compound; system; method; remark; result
amorphous phase of In-Ga-Zn-O with 1:4:1 cation stoichiometry; O atom (bonded to 2 In, 1 Ga and 1 Zn at 2.07 to 2.25 Å), defect-free quenched configuration #1; HSE06 on r2SCAN geometries; "such values missed their lab check; a learned potential made the glass"; ¹⁷O NMR quadrupolar coupling parameter C_Q -1.81 MHz
antipolar orthorhombic (Pbca) ZrO2 with La on 3.12% of the cation sites, Gd on 3.12% of the cation sites and compensating vacancies on 1.56% of the O sites; stress-free, one quasi-random Zr30LaGdO63 cell; r²SCAN; not checked against measurements; total energy relative to the ferroelectric orthorhombic phase (Pca21) -8.6 meV per formula unit
a-GaZnO (Ga:Zn = 1:5); "O atom (bonded to 1 Ga and 2 Zn; 3.91 Å from the defect) at an O vacancy (charge 0; the missing O was bonded to 1 Ga and 2 Zn; nearest metals Ga at 1.6 Å, Zn at 1.6 Å, Zn at 1.7 Å, Zn at 3.2 Å and Ga at 3.3 Å)"; r²SCAN; "not checked against measurements; a learned potential made the glass; with the core hole its sign may differ"; "initial-state O 1s core-level binding energy shift relative to the O average in the defect-free film 0.06 eV; initial-state O 1s core-level binding energy shift relative to the same atom in the defect-free structure 0.03 eV"
amorphous InGaZnO4; mean spectrum of 8 random O atoms, defect-free, quenched sample 3, 1 eV broadening, energy scale calibrated to ZnO's measured peak; LAK with a full core hole on r2SCAN geometries; "not checked against measurements; a learned potential made the glass"; "O K-edge XANES peak height (absolute cross section, peak 1 of 2) 0.97 Mb; peak absorption cross section at the oxygen K edge (2nd peak out of 2) 0.75 Mb"